crystal	symmetry	system	theory	remark	smallest-magnitude principal value of the ¹¹⁵In hyperfine tensor [MHz]	intermediate-magnitude principal value of the ¹¹⁵In hyperfine tensor [MHz]	¹¹⁵In HFC tensor principal value of greatest magnitude [MHz]
InGaZnO4	P2/m	Zn on Ga's site next to Zn on Ga's site, Ga and Zn ordered in rows, charge 0, spin 1, about C2h symmetry, nucleus: In with 6 O at 2.15 to 2.21 Å, 4.62 Å from the atom with the most spin, mean of 4 alike	HSE06	the isotropic part lacks core polarization	-6.24	-6.91	-6.99
bixbyite indium sesquioxide	Ia-3, No. 206	F_i defect, charge 0, spin 1/2, about C1 symmetry, nucleus: In with 6 O at 2.10 to 2.23 Å, 2.11 Å from the atom with the most spin	HSE06	the isotropic part lacks core polarization	-114	-116	-119